DFT results

crystal & symmetry & theory & remark & energy of mixing from Mg2BiPO6 and Mg2BiAsO6 in the Cmcm structure [meV/atom] \\
\hline
AsBi$_{2}$Mg$_{4}$O$_{12}$P & No. 38 & SevenNet-l3i5 (machine-learned potential) & doubtful: the cell and its end members may not have kept one structure & 2.772 \\